- Sc2PS [R-3m]: r2SCAN, from the Fermi surface mean free-carrier plasma frequency ωpl 4.96 eV